Calculated properties

MoCa2O4 (C2/m, monoclinic) by r2SCAN+U -> E_form -2.78 eV/atom
CuMnO2(OH)2 (Cm) by r2SCAN+rVV10 -> E_form -1.37 eV/atom